rev-vdW-DF2 gives a neutral As vacancy (site 2 of 2) in Y4As3Te (space group P63/mmc) (48-atom cell, from the pure elements) (remark: doubtful: it includes the strain energy of another functional's geometry) a defect formation energy of 4.11 eV. hybrid DFT (HSE06) gives Ir_Hf^{0} (14-fold site) in Hf6IrSb2 (space group P31m) (27-atom supercell, referenced to the pure elements) (remark: doubtful: it includes the strain energy of another functional's geometry) a defect formation energy of 1.07 eV. DFT (r2SCAN) predicts that V_Si^{0} in Sr2RuCoSi2 (space group P-4m2) (24-atom supercell, referenced to the pure elements) has a defect formation energy of 3.57 eV. r2SCAN+SOC predicts that V_Al^{0} in Hf2Ti2Al3 (space group Cmmm) (28-atom supercell, referenced to the pure elements) (remark: doubtful: it includes the strain energy of another functional's geometry) has a defect formation energy of 2.89 eV. hybrid DFT (HSE06) predicts that Au_In^{0} (10-fold site) in AuAg4In7 (space group Amm2) (24-atom supercell, referenced to the pure elements) (remark: doubtful: it includes the strain energy of another functional's geometry) has a defect formation energy of -0.01 eV. vdW-DF2 gives V_O^{0} in Ba2ZrPdO6 (space group Fm-3m) (40-atom supercell, referenced to the pure elements) (remark: doubtful: it includes the strain energy of another functional's geometry) a defect formation energy of 2.64 eV. rVV10 gives Cd_i^{0} in CdSn2S3 (space group Imm2) (30-atom supercell, referenced to the pure elements) a defect formation energy of 1.58 eV. DFT-PBEsol predicts that V_Sn^{0} in SnSi6 (space group C2/m) (42-site supercell, μ_Sn at the Sn-rich limit) (remark: doubtful) has a defect formation energy of 1.72 eV.